Simulation summary

[AMSET without the carriers' screening of phonons (r²SCAN's bands fitted to HSE06's, with spin-orbit coupling)] CdGe6Te7 (R3m): mobility of holes at 600 K by AMSET = 20 cm²/(V s), Seebeck coefficient with 10¹⁹ holes per cm³ at 600 K by AMSET = 354 μV/K, mobility of holes at 600 K by AMSET along the second-best axis = 25 cm²/(V s), rate at which polar phonons scatter holes in the pure crystal at 600 K = 115.2 per ps, share of polar phonons in the pure crystal's scattering of holes at 600 K = 80 %, conductivity with 10¹⁹ holes per cm³ at 600 K by AMSET = 31 S/cm
[r²SCAN+rVV10] AsSF (P212121), (101) surface: ionization potential = 6.33 eV
[r²SCAN+rVV10] orthorhombic Li3GaGe2 (Cmcm, no. 63): volume = 16.3 Å³/atom
[a model fitted to full electron-phonon transport (PBEsol, on bands fitted to HSE06's, with spin-orbit coupling)] tetragonal MgZn3Se4 (I-42m, no. 121), carriers: holes: best power factor with holes, as a mean over directions, by a model fitted to full matrix elements = 8.6 μW/(cm K²)